DFT results

We ran r2SCAN + T-matrix and Boltzmann transport on a Nb_Ge center in zinc-blende Ge0.5Si0.5 (ordered structure, charge state -1, 2 unpaired electrons, free-carrier scattering neglected, defect concentration 1 × 10²⁰ cm⁻³) (remark: this method missed its lab check on dopants that give free carriers; leaves out scattering by the defect's spin or reorientation; the real, disordered material conducts heat much less well) and found that its phonon thermal conductivity at room temperature with the defect's mass mismatch but unchanged force constants is 112 W m⁻¹ K⁻¹ and its phonon thermal conductivity at room temperature with defect-induced force-constant changes but no mass difference is 51.5 W m⁻¹ K⁻¹.

We ran r2SCAN + T-matrix and Boltzmann transport on a S_C center in C (carbon) in Fd-3m, cubic (charge state 0, 1×10²⁰ defects per cm³) (remark: this method missed its lab check) and found that its phonon thermal conductivity at room temperature with the defect's mass mismatch but unchanged force constants is 944 W m⁻¹ K⁻¹ and its phonon thermal conductivity at room temperature with defect-induced force-constant changes but no mass difference is 527 W m⁻¹ K⁻¹.

When a N_C center in zinc-blende carborundum (charge state +1, free-carrier scattering neglected) is calculated with HSE06 (partly with r2SCAN force constants) + T-matrix and Boltzmann transport (remark: the same calculation in r2SCAN missed its lab check on dopants that give free carriers; the defect's scattering is probably a little low; the change in the bonds probably reaches beyond the atoms calculated), the lattice thermal conductivity at room temperature for a defect concentration of 1 × 10¹⁷ cm⁻³ is 541 W m⁻¹ K⁻¹, the lattice thermal conductivity κ_L (300 K, 1e18 defects/cm³) is 541 W m⁻¹ K⁻¹, the phonon thermal conductivity at room temperature and a defect density of 1 × 10¹⁹ cm⁻³ is 539 W m⁻¹ K⁻¹, the lattice heat conductivity for 1 × 10²⁰ defects per cubic centimetre at room temperature is 519 W m⁻¹ K⁻¹ and the lattice thermal conductivity at room temperature for a defect concentration of 1 × 10²¹ cm⁻³ is 418 W m⁻¹ K⁻¹.

We ran r2SCAN + T-matrix and Boltzmann transport on Si on B's site in cubic BAs in F-43m (charge +1, no free-carrier scattering) (remark: this method missed its lab check on dopants that give free carriers) and found that its lattice thermal conductivity at room temperature for a defect concentration of 1 × 10¹⁷ cm⁻³ is 1440 W m⁻¹ K⁻¹, its lattice thermal conductivity κ_L (300 K, 1e18 defects/cm³) is 1330 W m⁻¹ K⁻¹, its phonon thermal conductivity at room temperature and a defect density of 1 × 10¹⁹ cm⁻³ is 842 W m⁻¹ K⁻¹, its lattice heat conductivity for 1 × 10²⁰ defects per cubic centimetre at room temperature is 303 W m⁻¹ K⁻¹ and its lattice thermal conductivity at room temperature for a defect concentration of 1 × 10²¹ cm⁻³ is 107 W m⁻¹ K⁻¹.